rhombohedral Ti₃Al₂ in #166, Hf_Ti (next to 7 Al and 7 Ti), 1 in 21
functional: DFT-PBEsol
energy of substitution: 0.2 eV

monoclinic TiWNi₂Si₂ in #11, Mn_Ni (site 2 of 2), 1 in 8
functional: DFT-PBEsol
energy of substitution: 0.3 eV

SnGeSe3 in P21/c, sheet, 2 layers
functional: HISS
electron affinity (EA): 3.9 eV

tetragonal Hf₂PtSi₂ (1 0 0) in #127, 9.5 Å film
functional: r²SCAN+SOC
DOS within ~0.2 eV of EF: 0.387 states/eV per atom